According to r²SCAN, indium replacing silicon at the interface between Y₃Si₅(0001) and Si(111) (0.65×10¹⁴ cm⁻²) (remark: a nearly equal site gives another shift; an idealized interface; this method failed its lab check) has a dopant-induced shift of the electron Schottky barrier of 0.10 eV.

According to r²SCAN, amorphous Si1O1.22N0.52 on Ga2AsSb (remark: a learned potential made the glass; this method failed its lab check) has a density of the dielectric of 2.412 g/cm³ and an electronic contribution to the insulator's dielectric constant of 2.592.

At the a dielectric-dependent hybrid+SOC level, SrHfO3/BaSnO3 on BaSnO3(001) shows a valence band lineup (SrHfO₃ measured from BaSnO₃) of 0.031 eV, a calculated energy gap of SrHfO₃ of 6.383 eV and a calculated energy gap of BaSnO₃ of 3.031 eV.

According to r2SCAN with hybrid band edges, amorphous Ta1O2.14N0.24 on GaN (remark: a learned potential made the glass; this method failed a lab check: barrier for electrons) has a conduction-band offset ΔEc (Ta₁O₂.₁₄N₀.₂₄ minus GaN) of 1.09 eV.

At the r2SCAN+rVV10 with HSE06 band edges level, a PtAl(100) [P2₁3] contact to HfO₂(001) [P4₂/nmc] (remark: this method failed a lab check: a barrier's change between two metals on one substrate) shows an n-type SBH of 1.60 eV and a p-type SBH of 4.70 eV.

At the r²SCAN level, a film of LaNi₃ on β-Ga₂O₃(2̄01) shows an interfacial energy per unit area (γ_int) of -2.52 J/m2.

At the r2SCAN+rVV10 with HSE06 band edges level, HfO₂(111) [Fm3̄m] with a SrN₂O₆(111) [Pa3̄] overlayer shows a valence band lineup (SrN₂O₆ measured from HfO₂) of -2.20 eV and a conduction band lineup (SrN₂O₆ measured from HfO₂) of -1.85 eV.

At the r2SCAN+rVV10 level, a Pt₂Si(101) [I4/mmm]/WN(101̄0) [P6̄m2] junction shows a work per unit area to separate the interface into two free surfaces of 1.31 J/m2, a minimum interfacial distance of 2.15 Å and a contact potential difference Φ(Pt₂Si) − Φ(WN) of -0.11 eV.

At the r2SCAN+rVV10 level, Fd-3m SrPd2(110) on F-43m GaN(110) shows a minimum interfacial distance of 2.23 Å and an interface dipole (ID) of -0.85 eV.

According to r2SCAN+rVV10, the Cu(001)/Mo₂N(100) interface has a reversible work per unit area to separate the interface into two free surfaces of 2.97 J/m2, a work of adhesion (limited to the metal's work of cohesion) of 2.97 J/m2, an equilibrium contact angle of 62 ° and a film–substrate separation of 2.05 Å.

At the r2SCAN+rVV10 level, a CdCN₂(011̄2) [R3̄m]/Ba₄Sb₂O(001) [I4/mmm] junction shows a work per unit area to separate the interface into two free surfaces of 0.90 J/m2, a minimum interfacial distance of 2.67 Å and an interface dipole (ID) of 1.15 eV.

At the r²SCAN level, Ta on SiGe(001) shows an interfacial energy per unit area (γ_int) of 0.36 J/m2.

At the HSE06+SOC level, ZnS0.125Se0.375Te0.5/InP on InP(110) shows a valence band lineup (ZnS₀.₁₂₅Se₀.₃₇₅Te₀.₅ measured from InP) of 0.030 eV, a calculated energy gap of ZnS₀.₁₂₅Se₀.₃₇₅Te₀.₅ of 1.891 eV and a calculated energy gap of InP of 1.384 eV.

According to HSE06+SOC, the junction between Ge and Al₀.₈₇₅In₀.₁₂₅P grown on Ge(110) (remark: this method failed a lab check: barrier for electrons) has a conduction band lineup (Al0.875In0.125P measured from Ge) of -0.120 eV.

According to r2SCAN+rVV10, P4/mbm RbAlF4(001) on P-1 Ca2V2O7(101) has a work per unit area to separate the interface into two free surfaces of 0.33 J/m2, a minimum interfacial distance of 2.42 Å and an interface dipole (ID) of -1.79 eV.

According to r2SCAN with HSE06 band edges, a film of LaSn₃ on AlGaSb₂(001) (remark: this method failed its lab check) has an n-type SBH of 0.25 eV and a p-type SBH of 0.60 eV.